Calculated properties

With DD-RSH-CAM, we obtain for substitutional Mn on the W site (MnW) in 2H-tungsten diselenide (space group No. 194) a shortest Mn–Se bond length, q = +1 of 2.51 angstrom, a distance of the Mn atom from the lattice site, charge +1 of 0.01 angstrom, a shortest Mn–Se bond length, q = 0 of 2.51 angstrom, a distance of the Mn atom from the lattice site, charge 0 of 0.02 angstrom, a shortest Mn–Se bond length, q = -1 of 2.50 angstrom and a distance of the Mn atom from the lattice site, charge -1 of 0.03 angstrom.